First-principles data

Crystal & Space group & System & Theory & Substitution energy E$_{sub}$ [eV] \\
\hline
scheelite scandium vanadate & - & Sb incorporated on the Sc sublattice, 1 in 4 & r2SCAN & 7.05 \\
tetragonal Ca5 Ge3 & I4/mcm & As incorporated on the Ge sublattice (9-fold site), 1 in 12 & MACE-MPA-0 (machine-learned potential) & -0.96 \\